Simulation summary

Calculations on a Ga atom (bonded to 4 O; 3.79 Å from the defect) at an O vacancy (charge 0; the missing O was bonded to 3 In and 1 Ga; nearest metals Ga at 1.6 Å, In at 1.8 Å, In at 2.6 Å, In at 2.7 Å and Ga at 3.2 Å) in amorphous In-Ga-Zn oxide (In:Ga:Zn = 1:4:1) with DFT-r2SCAN (remark: such values missed their lab check; a learned potential made the glass) yield a gallium-71 quadrupolar coupling C_Q of 15.7 MHz and an asymmetry parameter η of the electric field gradient tensor of 0.34. Calculations on a Ga atom (bonded to 4 O at 1.83 to 1.89 Å) (the lower in coupling of 2 such) in amorphous GaZnO_x (Ga/Zn = 1/2) (defect-free, melt-quenched sample 5) with r2SCAN with semicore states (remark: such values missed their lab check; a learned potential made the glass) yield a gallium-71 quadrupolar coupling C_Q of -8.1 MHz. With LAK on r2SCAN geometries, we obtain for a Ga atom (bonded to 4 O; 3.55 Å from the defect) at an O vacancy (charge +2; the missing O was bonded to 2 Ga and 1 Zn; nearest metals Zn at 2.3 Å, Ga at 2.9 Å, Ga at 2.9 Å, Zn at 3.0 Å and Zn at 3.2 Å) in amorphous GaZnO_x (Ga/Zn = 1/5) (remark: such values missed their lab check; a learned potential made the glass; includes a lasting rearrangement of the glass) a gallium-71 quadrupolar coupling C_Q of 11.9 MHz. With r2SCAN with semicore states, we obtain for a Ga atom (bonded to 4 O at 1.78 to 1.89 Å) in amorphous GaZnO_x (Ga/Zn = 1/1) (defect-free, melt-quenched sample 8) (remark: such values missed their lab check; a learned potential made the glass) a gallium-71 quadrupolar coupling C_Q of -19.0 MHz. Calculations on a Ga atom (bonded to 5 O; 1.99 Å from the defect) at an O vacancy with two H 2.7 and 4.2 Å away (charge +2; as one H on metal and a hydroxyl; the missing O was bonded to 3 Ga; the metals nearest to the vacant site are Ga at 2.0 Å, Ga at 2.1 Å, Ga at 2.4 Å, Ga at 2.8 Å and Ga at 3.4 Å) in amorphous GaZnO_x (Ga/Zn = 5/1) with DFT-r2SCAN (remark: such values missed their lab check; a learned potential made the glass) yield a gallium-71 quadrupolar coupling C_Q of -10.8 MHz and an asymmetry parameter η of the electric field gradient tensor of 0.45. Calculations on a Ga atom (with a share of the trapped electrons; neighbours O at 1.90, 1.98 and 2.07 Å; nearest metal Zn at 2.58 Å; 1.57 Å from the defect) at an O vacancy holding one H (charge -1; as H on metal; the missing O was bonded to 1 In, 1 Ga and 1 Zn; nearest metals Ga at 1.6 Å, Zn at 1.7 Å, In at 2.5 Å, Zn at 3.2 Å and Ga at 3.2 Å) in amorphous phase of In-Ga-Zn-O with 1:2:1 cation stoichiometry with DFT-r2SCAN (remark: such values missed their lab check; a learned potential made the glass; metals trap two of the electrons, and in HSE06 such forms are almost never as stable as charge +1) yield a gallium-71 quadrupolar coupling C_Q of -33.2 MHz and an asymmetry parameter η of the electric field gradient tensor of 0.62. Calculations on a Ga atom (bonded to 4 O; 3.65 Å from the defect) at an O vacancy (charge 0; the missing O was bonded to 2 Ga and 1 Zn; nearest metals Ga at 1.5 Å, Zn at 1.8 Å, In at 2.5 Å, Ga at 3.0 Å and Zn at 3.2 Å) in amorphous phase of In-Ga-Zn-O with 2:3:1 cation stoichiometry with HSE06 on r2SCAN geometries (remark: such values missed their lab check; a learned potential made the glass) yield a gallium-71 quadrupolar coupling C_Q of -12.0 MHz. With DFT-r2SCAN, we obtain for a Ga atom (bonded to 4 O; 2.34 Å from the defect) at interstitial H (charge +1; as a hydroxyl; nearest metals Ga at 2.3 Å, Zn at 2.6 Å, Zn at 2.6 Å, Ga at 3.1 Å and Zn at 3.1 Å) in amorphous Ga-Zn oxide (Ga:Zn = 2:1) (remark: such values missed their lab check; a learned potential made the glass) a gallium-71 quadrupolar coupling C_Q of -16.1 MHz and an asymmetry parameter η of the electric field gradient tensor of 0.07.